{"formula": "TiTh₄N₅", "sg": "Immm, #71", "case": "single oxygen impurity atom", "xc": "DFT (r2SCAN)", "E_sol(O_N) [eV]": -5.33, "E_sol(O_N) at the solubility limit [eV]": 0.69, "volume change per O atom substituting for N [Å3]": -1.4}
{"formula": "GaSc₂N", "sg": "P6₃/mmc, #194", "case": "single oxygen impurity atom", "xc": "DFT (r2SCAN)", "E_sol(O_N) [eV]": -5.91, "E_sol(O_N) at the solubility limit [eV]": 0.60, "volume change per O atom substituting for N [Å3]": -1.0}
{"formula": "Ti₃Sc₃N₅", "sg": "R3m, #160", "case": "single oxygen impurity atom", "xc": "DFT (r2SCAN)", "E_sol(O_N) [eV]": -6.33, "E_sol(O_N) at the solubility limit [eV]": 0.17, "volume change per O atom substituting for N [Å3]": -1.2}
{"formula": "Sc₄MgN₄", "sg": "I4/m, #87", "case": "single oxygen impurity atom", "xc": "DFT (r2SCAN)", "E_sol(O_N) [eV]": -6.81, "E_sol(O_N) at the solubility limit [eV]": 0.20, "volume change per O atom substituting for N [Å3]": -1.0}
{"formula": "WEr₄N₄", "sg": "I4/m, #87", "case": "single oxygen impurity atom", "xc": "DFT (r2SCAN)", "E_sol(O_N) [eV]": -6.54, "E_sol(O_N) at the solubility limit [eV]": 0.57, "volume change per O atom substituting for N [Å3]": -0.7}
{"formula": "TaHf₂N₂", "sg": "P4/nmm, #129", "case": "single oxygen impurity atom", "xc": "DFT (r2SCAN)", "E_sol(O_N) [eV]": -4.49, "E_sol(O_N) at the solubility limit [eV]": 1.02, "volume change per O atom substituting for N [Å3]": 0.8}
{"formula": "Hf₃SmCaN₅", "sg": "R3m, #160", "case": "single oxygen impurity atom", "xc": "DFT (r2SCAN)", "E_sol(O_N) [eV]": -6.02, "E_sol(O_N) at the solubility limit [eV]": 0.41, "volume change per O atom substituting for N [Å3]": -1.0}
{"formula": "HfSc₄N₃", "sg": "P6₃/mmc, #194", "case": "single oxygen impurity atom", "xc": "DFT (r2SCAN)", "E_sol(O_N) [eV]": -7.69, "E_sol(O_N) at the solubility limit [eV]": -0.68, "volume change per O atom substituting for N [Å3]": -0.4}
{"formula": "Hf₂Sc₆N₇", "sg": "P3̄m1, #164", "case": "single oxygen impurity atom", "xc": "DFT (r2SCAN)", "E_sol(O_N) [eV]": -7.55, "E_sol(O_N) at the solubility limit [eV]": -0.54, "volume change per O atom substituting for N [Å3]": -1.3}
{"formula": "ordered Hf₀.₇₅Zr₀.₂₅N", "sg": "P6₃/mmc, #194", "case": "single oxygen impurity atom", "xc": "DFT (r2SCAN)", "E_sol(O_N) [eV]": -4.65, "E_sol(O_N) at the solubility limit [eV]": 0.87, "volume change per O atom substituting for N [Å3]": 0.2}
{"formula": "TaSc₂N₂", "sg": "P4/nmm, #129", "case": "single oxygen impurity atom", "xc": "DFT (r2SCAN)", "E_sol(O_N) [eV]": -6.75, "E_sol(O_N) at the solubility limit [eV]": 0.26, "volume change per O atom substituting for N [Å3]": -1.6}
{"formula": "HfY₂N₃", "sg": "C2/m, #12", "case": "single oxygen impurity atom", "xc": "DFT (r2SCAN)", "E_sol(O_N) [eV]": -5.87, "E_sol(O_N) at the solubility limit [eV]": 0.72, "volume change per O atom substituting for N [Å3]": -0.7}